First-principles data

1. HfH(NH₂)F/HfN(100) with mixed Hf/N termination: rev-vdW-DF2 shortest Hf-N distance (adsorbate Hf, surface N) 2.07 Å, shortest Hf_ads–Hf_surf distance 3.02 Å, shortest F-Hf distance (adsorbate F, surface Hf) 2.27 Å, shortest H-Hf distance (adsorbate H, surface Hf) 2.00 Å, shortest N-Hf distance (adsorbate N, surface Hf) 2.34 Å, length of the Hf–F bond in the adsorbed state 2.07 Å